DFT (PBE) predicts that OsFeZr4B4 [Pmm2] has a largest atom-resolved magnetic moment of 0.80 μ_B, a saturation magnetization of 0.03 T, a magnitude of the spin polarisation of the Fermi-level density of states of 17 % and an energy change from FM to the most stable non-FM ordering of 0.0 meV per magnetic atom.